Within r²SCAN on HSE06 geometries, a vacancy of Ga next to interstitial H in zinc-blende GaAs [F-43m] (charge 0, spin 1, about Cs symmetry, nucleus: As with 3 Ga at 2.44 to 2.46 Å, with the most spin, mean of 2 alike) (remark: the ground state is unsure; the isotropic part lacks core polarization; in a test radical the isotropic part was over 25% off the all-electron value) is found to have an isotropic part of the ⁷⁵As hyperfine interaction of 138 MHz and a ⁷⁵As dipolar hyperfine coupling A_dip (A∥ = A_iso + 2A_dip) of 63.8 MHz.

the gas-phase reaction RuO4 + Si(NH2)3 → RuO3 + Si(O)(NH2)3 (second reactant: a molecular model of a K centre, which is a threefold Si with an unpaired electron; surface modeled: silicon nitride) was studied in CCSD(T)//ωB97X-D3(BJ) (remark: not checked against measurements; the pair has a much lower bound form, so the molecule may stay on the site instead), where its ΔH of reaction at 298 K equals -124.9 kJ mol⁻¹.

The reaction [C6H6N]* + TiCl4 → Cl* + [C6H6N]TiCl3 at a full inhibitor layer of aniline (bound by aniline → C6H6N* + ½ H2; 4.5 per nm²) on clean TiN(100) (A = 1.78 nm² per cell) was studied in r²SCAN+rVV10 (remark: not checked against measurements; from a constrained structure, not a true saddle; its electronic state is in doubt; the true top may be higher), where its E_a from the adsorbed state equals 2.31 eV.

Within RPBE//rev-vdW-DF2, CH2NH adsorbed on W(110) (remark: the same calculation in rev-vdW-DF2 missed its lab check on binding energies) is found to have a Gibbs adsorption energy within the harmonic approximation at 200 °C and 10 Pa of -0.65 eV, a Gibbs adsorption energy within the harmonic approximation at 300 °C and 10 Pa of -0.38 eV and a Gibbs adsorption energy within the harmonic approximation at 400 °C and 10 Pa of -0.12 eV.

An O vacancy holding one H (charge 0; as H on metal; the missing O was bonded to 2 In and 1 Ga; nearest metals Ga at 1.6 Å, In at 2.2 Å, In at 2.7 Å, Ga at 3.1 Å and Ga at 3.4 Å) in amorphous In-Ga-O with In:Ga = 1:2 was studied in HSE06 on r²SCAN geometries (remark: not checked against measurements; a learned potential made the glass; this form is never the stable one in HSE06), where its standard deviation σ of the entire In, Ga and H hyperfine pattern in ESR equals 937.1 mT, its root-mean-square width of the entire electron spin resonance spectrum arising from indium, gallium and hydrogen hyperfine interactions (neglecting the nucleus that broadens it most) equals 29.8 mT and its spin participation number divided by the number of atoms in the cell (N ≈ 180) equals 0.022.

N at the coincidence interface of Rh(111) with N-terminated wurtzite AlN(000-1) (area per solute 0.75 nm², supercell with 4:3 surface cells, rotation angle 30°, in-plane strains in AlN of -0.1% and -0.1%) was studied in r2SCAN (remark: this method missed its lab check; an idealized interface, with no sites tried inside the AlN), where its free-surface minus interface segregation energy per solute atom (Rice-Wang, negative = embrittling), with the solute on the Rh fracture surface equals -1.59 eV and its change in work of separation per unit area (solute on the Rh fracture surface) equals -0.34 J/m2.

the gas-phase reaction SiH3Me + H2O → SiH2Me(OH) + H2 was studied in transition-state theory on ωB97M-V//PBE0-D3(BJ) (remark: not checked against measurements; the barrier from the reactants' complex may be much higher), where its base-10 logarithm of the per-molecule reaction rate in s⁻¹ at 200 °C and p(co-reactant) = 100 Pa equals -13.4, its base-10 logarithm of the per-molecule reaction rate in s⁻¹ at 300 °C and p(co-reactant) = 100 Pa equals -10.5 and its base-10 logarithm of the per-molecule reaction rate in s⁻¹ at 400 °C and p(co-reactant) = 100 Pa equals -8.4.

Within ωB97M-V//ωB97X-D3(BJ), the gas-phase ion-pair formation e⁻ + Ge(allyl)Cl3 → GeCl3⁻ + allyl⁺ + e⁻ (remark: not checked against measurements) is found to have a thermochemical threshold E_th(0 K) of 6.80 eV.

Within PBEsol, P-doped Rh Σ5 (210)[001] symmetric tilt grain boundary (fcc) (0.81 nm² per solute atom) (remark: only its sign in r2SCAN was checked against measurements) is found to have an effect of solute on work of separation, per solute atom, Rice-Wang (positive = cohesion-enhancing, negative = embrittling), ground-state solute site on either fracture surface of -0.72 eV.

the bcc Mo(110)/4-atomic-layer hcp Re(0001)/bcc Mo(110) sandwich (bottom-to-top order, 14:15:14 commensurate interface supercell (surface cells per layer), max. strain 0.9%, layer-to-layer twist of close-packed rows 11°, then 11°) was studied in PBEsol + Landauer transport (remark: the same calculation in r2SCAN missed its lab check on sharp joins of pure metals; an idealized interface), where its areal resistance equals 1.24 fΩ m², its average electron reflection coefficient equals 59.7 % and its conductance per area from the Landauer formula equals 0.4817 ×10¹⁵ S/m².

A Ga atom (neighbours O at 1.81, 1.85 and 1.94 Å; nearest metal Ga at 2.97 Å; 1.79 Å from the defect) with the most spin in its sphere at an O vacancy holding two H (charge +1; as H2; the missing O was bonded to 1 In and 2 Ga; nearest metals Ga at 1.8 Å, In at 2.1 Å, Ga at 3.0 Å, Ga at 3.0 Å and Ga at 3.2 Å) in amorphous In-Ga-O with In:Ga = 1:1 was studied in HSE06 on r²SCAN geometries (remark: not checked against measurements; a learned potential made the glass; it may ionize in a larger cell; this method's Ga and In couplings were 30 to 70% too small in two measured radicals; the isotropic part lacks core polarization; this form is never the stable one in HSE06), where its ⁶⁹Ga isotropic hyperfine coupling constant equals 1874 MHz, its principal ⁶⁹Ga hyperfine coupling constant of smallest magnitude equals 1815 MHz, its ⁶⁹Ga hyperfine principal value (intermediate in magnitude) equals 1816 MHz and its largest-magnitude ⁶⁹Ga A-tensor principal component equals 1990 MHz.

Within HSE06 on r²SCAN+rVV10 geometries, the perovskite phase of SrZrO3 (pseudomorphic (001) layer, equibiaxial strain -1%, crystal symmetry P21/m) (remark: not checked against measurements) is found to have a theoretical bandgap of 5.39 eV.